chalcopyrite AgGaTe2, -1.5% strain applied along the [110] axis | HSE06 | mean transverse strain 0.473 %
wurtzite InN [#186], -0.8% strain applied along the [11-20] axis | r2SCAN | mean transverse strain 0.253 %